DFT results

At the TASK on r2SCAN geometries level, GaAs (F-43m) with C on 1.56% of the As sites (3.4×10²⁰ cm⁻³) (periodic array of neutral dopants, at the undoped r2SCAN lattice, no spin-orbit coupling) (remark: not checked against measurements) shows a Fermi level below the valence band edge of 0.146 eV and a Fermi level below the conduction band edge of 1.579 eV.
According to TASK on r2SCAN geometries, GaAs (F-43m) with C replacing 3.12% of the As atoms (6.9×10²⁰ cm⁻³) (periodic array of neutral dopants, at the undoped r2SCAN lattice, no spin-orbit coupling) (remark: not checked against measurements) has a Fermi level below the valence band edge of 0.223 eV and a Fermi level below the conduction band edge of 1.560 eV.
At the LAK on r2SCAN geometries level, SiGe (F-43m) with Al replacing 1.56% of the Ge atoms (3.7×10²⁰ cm⁻³) (ordered alloy, periodic array of neutral dopants, at the undoped r2SCAN lattice, no spin-orbit coupling) (remark: not checked against measurements) shows a Fermi level below the valence band edge of 0.181 eV and a Fermi level below the conduction band edge of 1.255 eV.
At the HSE06 on r2SCAN geometries level, F-43m 3C-SiC with Ga impurities filling 3.12% of the Si sites (N_Ga = 1.5×10²¹ cm⁻³) (periodic array of neutral dopants, at the undoped r2SCAN lattice, no spin-orbit coupling) (remark: not checked against measurements) shows a Fermi level below the valence band edge of 0.146 eV and a Fermi level below the conduction band edge of 2.303 eV.